SiH3N(CH3)2 adsorbed on Co/Si-terminated CoSi(100) precovered with 3.2 Me-amd per nm², 1.56 nm² cell, Me-amd: N,N'-dimethylacetamidinate / rev-vdW-DF2 (remark: it may split as it lands; the layer has a lower arrangement that the search missed) / net QTAIM charge on the adsorbate: -0.17 e / adsorbate-induced work function change: 0.08 eV / maximum harmonic vibrational wavenumber of the adsorbate: 3082 cm^-1
SiHCl3 adsorbed on Si-terminated Mo3Si(110) precovered with 3.7 N(CH3)2 per nm², 1.35 nm² cell / rev-vdW-DF2 (remark: the search may have missed a lower arrangement of the layer) / net QTAIM charge on the adsorbate: -0.01 e / adsorbate-induced work function change: 0.20 eV / maximum harmonic vibrational wavenumber of the adsorbate: 2219 cm^-1
RhCl3 adsorbed on Si-terminated MnP-type RhSi(011) (axes b < a < c) precovered with 7.6 CH3 per nm², A = 1.58 nm² / rev-vdW-DF2 (remark: the layer rearranges into a higher form than its reference, and a lower one may exist; the search may have missed a lower arrangement of the layer) / net QTAIM charge on the adsorbate: -1.29 e / adsorbate-induced work function change: 0.69 eV / maximum harmonic vibrational wavenumber of the adsorbate: 315 cm^-1
Ru(chd)(CO)3 adsorbed on Ru(10-15) precovered with 1.2 chd per nm², 1.69 nm² cell, chd: 1,3-cyclohexadiene / rev-vdW-DF2 (remark: an adsorbed state may be short-lived) / net QTAIM charge on the adsorbate: -1.17 e / adsorbate-induced work function change: -0.11 eV / maximum harmonic vibrational wavenumber of the adsorbate: 3065 cm^-1
Hf(NEtMe)4 adsorbed on hydroxylated rutile SnO2(110), with 4.7 terminal OH and 4.7 bridging OH per nm², intact molecule, surface coverage 0.58 nm^-2 / r2SCAN+rVV10 (remark: the gap nearly closes, so it's sensitive to the cell and method; at best metastable, as a reacted form is lower in r2SCAN+rVV10) / net atoms-in-molecules (Bader) charge on the adsorbate: 0.47 e / adsorption-induced change in vacuum level, ΔE_vac: -1.06 eV / absolute value of the Hirshfeld magnetic moment on the adsorbate: 0.44 μB
SiH2CH3 adsorbed on Ru/Si-terminated CsCl-type RuSi(110) precovered with 8.2 CH3 per nm², 0.97 nm² cell / rev-vdW-DF2 (remark: the surface itself rearranges; the layer rearranges into a higher form than its reference, and a lower one may exist) / net QTAIM charge on the adsorbate: 0.19 e / adsorbate-induced work function change: -0.47 eV / maximum harmonic vibrational wavenumber of the adsorbate: 3015 cm^-1
SiH3N(CH3)2 on EtCp-precovered (1.9 nm⁻²) Ni/Si-terminated NiSi(111), A = 1.54 nm² / rev-vdW-DF2 / net QTAIM charge on the adsorbate: -0.06 e / adsorbate-induced work function change: -0.33 eV / maximum harmonic vibrational wavenumber of the adsorbate: 3072 cm^-1
BH3 adsorbed on Rh(111) precovered with 1.3 hfac per nm², 1.57 nm² cell, hfac: hexafluoroacetylacetonate / rev-vdW-DF2 / net QTAIM charge on the adsorbate: -0.02 e / adsorbate-induced work function change: -0.07 eV / maximum harmonic vibrational wavenumber of the adsorbate: 1911 cm^-1